Q: What does r²SCAN with hybrid band edges give for Ga0.6Ta0.4O1.9 on 4H-SiC (remark: a learned potential made the glass; this method failed a lab check: barrier for electrons)?
A: The electron injection barrier is 0.299 eV.

Q: What does HSE06 hybrid DFT give for substitutional S on the Si site at the C54-TiSi2(010)/Si(001) interface (impurity sheet density 1.35×10¹⁴ cm⁻²) (remark: the contact is strongly strained; an idealized interface; the same calculation in r2SCAN failed its lab check)?
A: The interface segregation energy E_seg with respect to bulk Si is -2.77 eV, the interface segregation energy relative to bulk C54-TiSi2 is -0.90 eV and the dopant transfer energy from bulk Si to bulk C54-TiSi2 is -1.88 eV.

Task: estimate the r²SCAN+rVV10 result for Cr (110) bonded to wolframite-structured InTaO4 (−111).
Answer: interfacial spacing d 1.21 Å

Task: estimate the r²SCAN+rVV10 result for Cu3Al (001) on a GaP (110) substrate (remark: this method failed a lab check: work of separation).
Answer: interfacial work of separation 1.44 J/m^2